Calculated properties

crystal & case & method & remark & result \\
\hline
the reaction Si3H8* → SiH3SiHSiH3* + H* on Si-terminated NbSi2(10-12) & - & rev-vdW-DF2 & this method missed its lab check; it probably has a faster way to split & activation energy from the adsorbed reactant 0.19 eV; transition-state energy relative to the gas-phase reactant -1.33 eV \\
hcp Ru(0001) / 14.3 O atoms per nm² / CsCl-type RuAl(110) junction & listed from the bottom up, matched at 15:8 surface cells, strained by up to 2%, close-packed rows parallel & LDA + Landauer transport & the same calculation in r2SCAN missed its lab check on sharp joins of pure metals; an idealized interface; may not be converged; its magnetic state is unsure; a lower structure may exist & area-normalized resistance 2.24 fΩ m²; R̄ (incident from bottom Ru) 79.3 %; mean electron reflection probability for incidence from the upper RuAl 74.7 %; Landauer conductance divided by cross-sectional area 0.3437 ×10¹⁵ S/m² \\
gas-phase reaction SbMe2(SiMe3) → SbMe2 + SiMe3 & - & PBE0-D3(BJ) & - & length of the Sb-Si bond to the dissociating ligand before dissociation 2.582 Å; total Wiberg-Mayer bond order to the leaving ligand 0.93; relaxed force constant of the dissociating bond 134 N/m; q_Bader(leaving ligand) in the reactant 0.10 e; electronic bond dissociation energy without fragment relaxation 255 kJ/mol \\
gas-phase dissociative electron attachment e⁻ + Ge(O)Me → GeO + CH3⁻ & - & r²SCAN-D4//ωB97X-D3(BJ) & not checked against measurements & Eth (thermochemical, 0 K) 0.75 eV \\
gaseous Se(vinyl)Cl & name: chloro(vinyl)selenium & B2GP-PLYP-D3(BJ)//ωB97X-D3(BJ) & not checked against measurements & vertical IE 8.61 eV; adiabatic ionization potential 8.54 eV; vertical electron affinity 0.26 eV; adiabatic electron affinity (EA_a) 1.66 eV; E(neutral) − E(anion) at the anion's equilibrium geometry 3.05 eV \\
gaseous In(OiPr) & name: isopropoxoindium & ωB97M-V without VV10//ωB97X-D3(BJ) & not checked against measurements & rotationally averaged electronic polarisability in the static limit 12.9 Å³ \\
Ca_i in amorphous Ta₂O₅ & charge +2, Fermi level at mid-gap, mean over cells' lowest sites & DD-PBE0 on r²SCAN geometries & not checked against measurements; a learned potential made the glass & solution energy relative to a free Ca atom -7.95 eV \\
Hf interstitial near the m-HfO₂(001)/a-SiO₂ interface & 1.1 Å into the amorphous SiO2 from interface 2, bonded to 5 O at charge +4, bonded to 6 O at charge -2 & DFT (r2SCAN) & one site in one model; includes a wider rearrangement of the stack; the defect moves or rebonds away from this site; the same calculation in HSE06 missed its lab check & U_eff = E(q+1) + E(q−1) − 2E(q) at q = +2 1.95 eV; U_eff = E(q+1) + E(q−1) − 2E(q) at q = +1 -0.77 eV; U_eff = E(q+1) + E(q−1) − 2E(q) at q = 0 1.98 eV; U_eff = E(q+1) + E(q−1) − 2E(q) at q = -1 -0.22 eV \\